{"formula": "GaN (gallium nitride)", "sg": "P63mc", "case": "(10-10) cleavage with In replacing Ga atoms at the fracture plane, wurtzite, 1.51 In atoms/nm² (1 per 4 primitive surface cells), charge-neutral supercell, cleaved across an interlayer spacing of 1.84 Å, both faces terminated by Ga and N", "xc": "r2SCAN+rVV10 on r2SCAN geometries", "remark": "not checked against measurements", "change in relaxed work of separation per In atom (bulk-to-surface segregation energy, negative if embrittling) [eV]": -0.23, "relative shift of the relaxed separation work from the pure-crystal value [%]": -1.3, "ideal work of separation to form two relaxed surfaces [J m⁻²]": 4.07}
{"formula": "Cu (copper)", "sg": "Fm-3m", "case": "(111) cleavage with In replacing Cu atoms at the fracture plane, 18.09 In atoms/nm² (1 per primitive in-plane cell), charge-neutral supercell, cleaved between atomic layers 2.06 Å apart", "xc": "DFT (r2SCAN)", "remark": "this method missed its lab check", "change in relaxed work of separation per In atom (bulk-to-surface segregation energy, negative if embrittling) [eV]": -0.68, "relative shift of the relaxed separation work from the pure-crystal value [%]": -62.9}